| crystal | space group | case | functional | out-of-plane strain normal to (0001) [%] |
|---|---|---|---|---|
| InTe | P63/mmc | -2.4% biaxial strain in the (0001) plane | PBE+D3(BJ) | 1.321 |